DFT results

* In3Bi2SbTe9 (#8), sheet, layer count 1: HSE06+D3 conduction band minimum below the vacuum level 4.92 eV
* WMoSe2Te2 (Cm), sheet, 2 layers: r²SCAN-L theoretical bandgap energy 1.15 eV
* AgRb2Br3 (#62), V_Ag⁰ center, periodic cell with 48 atoms: DFT (LDA) (remark: doubtful: the moment doesn't fit the electron count, so bands are partly filled on this k-mesh) theoretical largest Eg near the Fermi energy 2.779 eV, theoretical energy separation between the highest filled and lowest empty states 0.000 eV
* AgRhSr2N (#123): MACE-MPA-0 (machine-learned potential) K0 49 GPa
* Sb6Se4Te5 (#12): r²SCAN+D3(BJ) E_form -0.18 eV per atom
* BaUSi2O8 (Cmcm), neutral H interstitial, 24-atom cell: DFT-r2SCAN (remark: doubtful: differences from other cells or methods may come from unequal k-meshes, smearings or other settings) maximum local spin moment 0.349 μB
* HfBa2S2Se2 (#139): DFT-r2SCAN cell volume per atom 28.9 Å³/atom
* Cr6W7(10-11) slab (#166), t_film = 4.1 Å: HISS electronic density of states near the Fermi level (within about 0.2 eV) 0.366 states/eV per atom, spin polarization around the Fermi energy 41.79 %, maximum local spin moment 3.740 μB
* GaAu5Sc6(010) slab (#65), t_film = 7.1 Å: optB88-vdW WF 3.34 eV
* Ca2MgZn4Ge3 (P-4m2): DFT (LDA) electronic density of states near the Fermi level (within about 0.4 eV) 0.212 states/eV per atom
* ordered La2Cu3Zn0.5Cd0.5Sn4 (#121): PET-MAD-S 1.6 (machine-learned potential) K0 80 GPa
* TiCuGe(010) slab (#62), t_film = 9.5 Å: r²SCAN+SOC (remark: doubtful: it includes the strain energy of another functional's geometry) surface energy per unit area 1.89 J m⁻²
* ScY2N3(11-20) slab (#164), t_film = 5.0 Å: HSEsol conduction band minimum below the vacuum level 2.49 eV
* Rb2TeO2F4 (I4/m), neutral F vacancy, 36-atom cell: MS0 total spin moment per cell 1 μB, maximum local spin moment 0.293 μB
* La6AlSb2 (P-62m), (10-10) surface, 7.3 Å film: DFT-PBEsol WF 2.80 eV
* CuZnBi (F-43m), (110) surface, 10.9 Å film: HISS WF 4.55 eV